Calculated properties

In8GeSi7O28 (Cm, no. 8) / r2SCANh / formation energy -2.45 eV/atom
MgRh3 (Pm-3m, no. 221) / r²SCAN / formation energy -0.20 eV/atom
InRu2O6 (P-3m1) / r²SCAN / formation energy -1.23 eV/atom
scheelite lutetium orthovanadate / r²SCAN / formation energy -3.23 eV/atom
Ba3GaN3 (P6_3/m, no. 176) / r2SCANh / formation energy -0.68 eV/atom
DyCuGe (P6_3mc, no. 186) / r²SCAN / formation energy -0.78 eV/atom
KPd3O4 (Pm-3n, no. 223) / r²SCAN / formation energy -0.78 eV/atom
NaSrHfNbO6 (F-43m, no. 216) / r²SCAN / formation energy -3.17 eV/atom
Y3C (Immm) / r2SCAN+D4 / formation energy -0.27 eV/atom
ferroelectric orthorhombic zirconia / r²SCAN / formation energy -3.74 eV/atom; vs experiment: ZrO2 (phase not stated): formation enthalpy -1101.3 kJ/mol (298 K)
Ti4Hg2N (Fd-3m, no. 227) / GGA-PBEsol / formation energy -0.55 eV/atom
Mo3Mn3C (Fd-3m, no. 227) / r²SCAN / formation energy -0.05 eV/atom